Computed values

1. non-crystalline Ga-Zn oxide of metal composition Ga:Zn = 1:2, Zn atom (with a share of the trapped electrons; neighbours O at 2.00, 2.01 and 2.03 Å; nearest metal Zn at 2.53 Å; 4.54 Å from the defect) at interstitial H (charge -1; as a hydroxyl; nearest metals Zn at 2.4 Å, Ga at 2.6 Å, Zn at 2.6 Å, Ga at 2.6 Å and Zn at 3.0 Å): HSE06 on r2SCAN geometries (remark: such values missed their lab check; a learned potential made the glass; metals trap two of the electrons, and in HSE06 such forms are almost never as stable as charge +1) quadrupole coupling C_Q of ⁶⁷Zn 13.7 MHz, field-gradient asymmetry η 0.82
2. Al(CH$_{3}$)ClI adsorbed on Al/Cu-terminated η2-CuAl(001) (axes b < c < a): RPBE//rev-vdW-DF2 (remark: the same calculation in rev-vdW-DF2 missed its lab check) adsorption energy (negative if bound) -1.27 eV, formation energy (against Al(s), CH4(g), HCl(g), HI(g) and H2(g)) -2.59 eV
3. gas-phase protolysis Sc(acac)3 + HI → Sc(acac)2I + Hacac, Hacac: acetylacetone (enol), acac: acetylacetonate: PW6B95-D3(BJ)//ωB97X-D3(BJ) (remark: the same calculation in ωB97M-V missed its lab check on activation energies) transition-state enthalpy at 298 K (relative to the separated reactants, singlet path, step 1 of 2) -21.3 kJ/mol
4. bare (111)-oriented platinum surface, N atom (in C6H18HfN3; bonded to 2 C and Hf; one of 2 alike) of the adsorbed product of the step Hf(NMe2)4 → Hf(NMe2)3* + NMe2*, θ = 0.94 nm⁻²: r2SCAN ΔSCF on r2SCAN+rVV10 geometries (remark: not checked against measurements; the program warned about the relaxation's electronic state; the product may have lower forms) core-level N 1s binding-energy shift (relative to N bonded to 2 C and Hf in gaseous Hf(NMe2)4, after adding the adsorbate-free surface's work function) 0.34 eV, initial-state part of the N 1s shift (relative to N bonded to 2 C and Hf in gaseous Hf(NMe2)4, after adding the adsorbate-free surface's work function) 2.08 eV, final-state (screening) part of the N 1s shift (relative to N bonded to 2 C and Hf in gaseous Hf(NMe2)4, after adding the adsorbate-free surface's work function) -1.74 eV
5. thermal ALD of MoSi$_{2}$ with Mo(C$_{6}$H$_{6}$)$_{2}$ precursor followed by SiH$_{3}$Cl co-reactant on MoSi$_{2}$(10$\bar{1}$1) (hexagonal phase, Si termination), doses: 10 Pa for 2 s then 100 Pa for 10 s, with 5 s purges: a mean-field microkinetic model on r2SCAN+rVV10//rev-vdW-DF2 (worse than guessing on published processes) (remark: this model missed its lab check; the model has no sink for the precursor's carbon, so any that stays limits growth; some by-products' volatility is assumed; no growth of MoSi2, with solid SiC favoured; that may be false, as this functional puts deposition too far uphill; the lack of growth may be false, as a ligand can't leave in the model) net Mo growth per cycle (200 °C) 0.00 atoms/nm², net Si growth per cycle (200 °C) 0.00 atoms/nm², net Mo growth per cycle (300 °C) 0.00 atoms/nm², net Si growth per cycle (300 °C) 0.0086 atoms/nm²
6. TaSi$_{2}$ (tantalum silicide) in #180, freestanding 0.87 nm thick membrane with (0001) surface orientation, made, 4-layer slab: RPBE on rescaled r2SCAN geometries (remark: not checked against measurements) excess energy over the bulk crystal (0 K) 0.459 eV/atom, excess energy per nominal surface area (0 K) 2.18 J/m²
7. clean GaAs(111)B-2×2, reaction Sb(CH3)3(g) → Sb(CH3)2* + CH3* (dissociative adsorption) at two atoms of one trimer (bare As and bare As), 1.66 nm² cell: HSE06-D3(BJ)//r2SCAN+rVV10 (remark: r2SCAN+rVV10 missed its lab check on barriers; a lower path may exist; other bonds change too) reverse barrier 1.72 eV
8. GaF3(01-12) with one added GaF3 unit, reaction Ga* + 3 F* + 3 Si(CH3)3(OCH3)(g) → Ga(OCH3)3(g) + 3 SiF(CH3)3(g) at the added Ga atom (originally bonded to 6 F), 2.01 nm² cell: ωB97M-V//r2SCAN+rVV10 (remark: r2SCAN+rVV10 missed its lab check on which materials etch) overall reaction energy per atom removed 2.05 eV
9. free-standing (100)-oriented anatase TiO$_{2}$ film (I41/amd, 8 cation layers thick), 2×1 in-plane cell, uptake of 4 NH$_{3}$ per face per 72 Å²: r2SCAN+rVV10 (remark: not checked against measurements) mean bond length of NH2 bound to 2 cations (at the surface) 2.13 Å, mean Bader charge of NH2 bound to 2 cations (at the surface) -0.53 e, mean bond length of NH3 bound to 1 cation (at the surface) 2.32 Å, mean Bader charge of NH3 bound to 1 cation (at the surface) 0.05 e, mean bond length of O bound to 2 cations (at the surface) 1.85 Å, mean Bader charge of O bound to 2 cations (at the surface) -1.08 e
10. gaseous Si(CH2Ph)(OMe)3, name: (benzyl)trimethoxysilane: G0W0@ωB97X-D3(BJ)//ωB97X-D3(BJ) (remark: not checked against measurements) binding energy of occupied level 27 (counted from the highest, with levels of like energy grouped) 31.6 eV
11. Zn$_{4}$SeS$_{3}$ in #215, H-on-Se substitution, ordered alloy: DFT-HSE06 (remark: the host's gap may be too narrow; this method missed its lab check) transition level above valence band (+1/-1) 2.33 eV, transition level below conduction band (+1/-1) 0.71 eV
12. amorphous InGaZnO_x (In/Ga/Zn molar ratio 1/3/2), O atom (of a hydroxyl; neighbours Zn at 2.00 Å (which has 5 O), In at 2.26 Å (4 O); H at 0.965 Å; 0.97 Å from the defect) at interstitial H (charge -1; as a hydroxyl; nearest metals Ga at 2.4 Å, Zn at 2.4 Å, In at 2.7 Å, Ga at 3.0 Å and Ga at 3.0 Å): HSE06 ΔSCF on r2SCAN geometries (remark: a learned potential made the glass; metals trap two of the electrons, and in HSE06 such forms are almost never as stable as charge +1; without the cell's charged background, about 0.2 eV higher per unit of positive charge) core-level O 1s binding-energy shift (relative to its element's mean in the defect-free film) 0.58 eV